Calculated properties

According to PET-OMAD-S+D3(BJ) (machine-learned potential), K2PdCl4 in P4/mmm (+1.5% biaxial strain in the (001) plane, other dimensions held) has a lowest optical phonon at the zone centre (negative if imaginary) of 86.22 cm⁻¹.
According to GGA-PBE, RuAl₂ in I4/mmm, #139 (-1.5% uniaxial strain along [100], other dimensions held) has a lowest optical phonon at the zone centre (negative if imaginary) of 251.3 cm⁻¹.
According to GGA-PBE, ordered Mg₀.₅Zn₀.₅O in P3m1, #156 (+1% biaxial strain in the (0001) plane) has a lowest optical phonon at the zone centre (negative if imaginary) of 131.7 cm⁻¹ and a mean electronic relative permittivity of 3.792.
At the GGA-PBEsol level, ordered ZnSe₀.₅Te₀.₅ in P3m1, #156 (+3% biaxial strain in the (0001) plane, other dimensions held) shows a lowest optical phonon at the zone centre (negative if imaginary) of 46.72 cm⁻¹.
At the PET-OMat-S (machine-learned potential) level, Zr₃BiN in Cmcm, #63 shows a lowest optical phonon at the zone centre (negative if imaginary) of 62.51 cm⁻¹.
At the GGA-PBE level, ordered In₀.₅Al₀.₅Sb in P4̄m2, #115 (-2.25% biaxial strain in the (001) plane) (remark: doubtful) shows a lowest optical phonon at the zone centre (negative if imaginary) of 43.76 cm⁻¹.
At the PBE+D3(BJ) level, SeS₂ (selenium disulfide) in C2, #5 (+2% biaxial strain in the (010) plane, other dimensions held) shows a lowest optical phonon at the zone centre (negative if imaginary) of 80.22 cm⁻¹ and a mean electronic relative permittivity of 8.678.
According to GGA-PBE, double perovskite BYNO (-0.5% biaxial strain in the (111) plane) has a lowest optical phonon at the zone centre (negative if imaginary) of -92.98 cm⁻¹.